First-principles data

- ClF2Mn [#127]: r²SCAN+U density 3.09 g/cm³, energy above competing phases 71 meV/atom, states at Fermi level 0.15 per eV per atom